Calculations on CuAl3Se5 (copper aluminum selenide) (space group P1) with r2SCAN yield a hole effective mass at 16° from the normal to the ac plane of 0.97 m₀, a valence-band hole effective mass at an angle of 7° to a of 2.7 m₀ and a m_h* (16° from c*) of 9.7 m₀.
With r2SCAN, we obtain for orthorhombic perovskite TiCaO3 an effective mass of holes in the c direction of 2.8 m₀, a hole effective mass along the a axis of 3.4 m₀ and a b-axis hole effective mass of 3.7 m₀.
Calculations on N5H16RhO3Cl6 (space group R32) with r2SCAN+rVV10 yield an in-plane (ab) hole effective mass of 5.6 m₀.
With r2SCAN, we obtain for CdHfGeO5 (space group C2/c) a hole effective mass along a direction 7° from [101] of 2.2 m₀, a hole effective mass along a direction 2° from [10−1] of 6.2 m₀ and a b-axis hole effective mass of 11 m₀.
Calculations on Bi2TmO4I (space group P4/mmm) with r2SCAN yield an in-plane (ab) hole effective mass of 0.48 m₀.
With r2SCAN+rVV10, we obtain for C14H13AgClN5O4 (space group P2_1/m) a b-axis hole effective mass of 1.1 m₀ and a hole effective mass along a direction 7° from [101] of 28 m₀.
With r2SCAN, we obtain for Sr(PF6)F (space group P-1) a hole effective mass along the a axis of 1.1 m₀.
With r2SCAN+rVV10, we obtain for C12H12F6N4Si (space group P-1) a hole effective mass m_h* at 10° from [010] of 3.3 m₀, an effective hole mass along a direction tilted 13° from the normal to the b–c plane of 16 m₀ and a m_h* (9° from c*) of 36 m₀.
Calculations on Ca3CoN3 (calcium cobalt nitride) (space group P6_3/m) with r2SCAN yield an in-plane (ab) hole effective mass of 8.9 m₀ and an effective mass of holes in the c direction of 26 m₀.
Calculations on CsMnCl3 (cesium manganese chloride) (space group R-3m) with r2SCAN+U+rVV10 yield an in-plane (ab) hole effective mass of 5.7 m₀.
Calculations on PuClF2 (space group Cmcm) with r2SCAN yield a b-axis hole effective mass of 19 m₀ and an effective mass of holes in the c direction of 25 m₀.
Calculations on K2CdZn2O4 (space group C2/m) with r2SCAN yield a b-axis hole effective mass of 0.68 m₀.